Calculated properties

melt-quenched amorphous InGaZnO4 (quench rate 270 K/ps), O atom (bonded to 2 Ga and 2 Zn; 3.08 Å from the defect) at an O vacancy holding two H (charge +2; as one H on metal and a hydroxyl; the missing O was bonded to 3 Zn; nearest metals Zn at 1.8 Å, Zn at 2.2 Å, Zn at 2.5 Å, Zn at 3.2 Å and In at 3.7 Å) by LAK on r2SCAN geometries (remark: such values missed their lab check; a learned potential made the glass) → quadrupole coupling C_Q of ¹⁷O -2.87 MHz
gas-phase reaction Zn(iPr-amd)(C2H5) → ZnH(iPr-amd) + C2H4, iPr-amd: N,N'-diisopropylacetamidinate by rev-vdW-DF2//PBE0-D3(BJ) (remark: the same calculation in ωB97M-V missed its lab check on main-group barriers) → activation enthalpy at 298 K (one step) 173.7 kJ/mol
low quartz (silicon dioxide), F–F defect pair (F(O)–F(O)), charge -1, spin 1/2, about C1 symmetry, nucleus: Si with 3 O at 1.65 to 1.68 Å and 1 Si at 2.35 Å, 2.35 Å from the atom with the most spin by HSE (remark: this charge is never the stable one) → net spin on the atom (in its Voronoi cell) 0.237 electrons, net s spin on the atom (in its PAW sphere) 0.056 electrons, net p spin on the atom (in its PAW sphere) 0.055 electrons, net d spin on the atom (in its PAW sphere) 0.010 electrons
ZrO2 (Pca2₁) doped with Ce at 6.25% of the cation sublattice, (001) film at -3% biaxial strain, one quasi-random Zr30Ce2O64 cell by r²SCAN (remark: not checked against measurements) → lattice constant a 5.146 Å, lattice constant b 4.946 Å, lattice constant c 5.232 Å